Computed values

platinum in Fm-3m, shear plane (111), shear direction [11-2], remaining stresses zero by r2SCAN meta-GGA (remark: a lower, probably false magnetic state was set aside; run without spin, though a magnetic state lies lower at the highest stress) → shortest Pt–Pt bond length at peak stress among bonds present in the unstrained crystal 2.77 Å, largest separation of initially neighboring platinum atoms at the highest stress reached 2.86 Å